## rhombohedral NbS2H [#160]
DFT (LDA) results
remark: without LO-TO splitting
highest Γ-point phonon frequency: 1520 cm-1

## Fr3Cs2AgSbP [R3m]
PET-MAD-S 1.6 (machine-learned potential) results
remark: without LO-TO splitting
highest Γ-point phonon frequency: 283 cm-1

## tetragonal SrAuTeF [#129]
DFT-PBEsol results
remark: without LO-TO splitting
highest Γ-point phonon frequency: 247 cm-1

## MnPt5Sb [P4/mmm]
DFT-PBEsol results
remark: without LO-TO splitting
highest Γ-point phonon frequency: 211 cm-1

## tetragonal Ca3Ag2Al [#123]
DFT-HSE06 results
remark: without LO-TO splitting
highest Γ-point phonon frequency: 212 cm-1

## rhombohedral HgAl4Sb4Te [#160]
PET-OMAD-S (machine-learned potential) results
remark: without LO-TO splitting
highest Γ-point phonon frequency: 326 cm-1

## tetragonal TiAl8 [#139]
PET-OMat-S (machine-learned potential) results
remark: without LO-TO splitting
highest Γ-point phonon frequency: 283 cm-1

## orthorhombic Ti3Co5Al4 [#25]
EAM (force field) results
remark: doubtful: it relaxed to a cell whose proportions differ from the given one's by over 8%; without LO-TO splitting
highest Γ-point phonon frequency: 327 cm-1

## orthorhombic GaAlPSb [#26]
SG4 results
remark: without LO-TO splitting
highest Γ-point phonon frequency: 436 cm-1

## monoclinic NiAg5In4 [#12]
PET-OMat-S (machine-learned potential) results
remark: without LO-TO splitting
highest Γ-point phonon frequency: 208 cm-1

## tetragonal LiAg2SbSe4 [#111]
PET-OMat-S (machine-learned potential) results
remark: without LO-TO splitting
highest Γ-point phonon frequency: 329 cm-1

## TaCoTe5 [Cmcm]
rVV10 results
remark: without LO-TO splitting
highest Γ-point phonon frequency: 226 cm-1